Simulation summary

| compound | case | theory | remark | Arrhenius activation energy of the reaction from the adsorbed state (400 °C) [eV] | log10 of the rate constant of the reaction from the adsorbed state in s⁻¹ (400 °C) | log10 of the reverse rate constant in s⁻¹ (400 °C) | log10 of the reaction probability per collision (400 °C) |
|---|---|---|---|---|---|---|---|
| amorphous SiO2 with 4.1 OH/nm² | reaction [C4H10O2Si]H* + MoO2Cl2 → [C4H10O2Si]MoO2Cl* + HCl at a full inhibitor layer of butyltrihydroxysilane (bound by Si(nBu)(OH)3 + H* → SiC4H11O2* + H2O; 2.8 per nm²), 1.45 nm² cell, gas at 10 Pa | transition-state theory on optB88-vdW//r2SCAN+rVV10 | not checked against measurements; one patch of a glass that a learned potential made; the slab has a lower form; with estimated vibrations | 0.72 | 7.8 | 11.5 | -2.5 |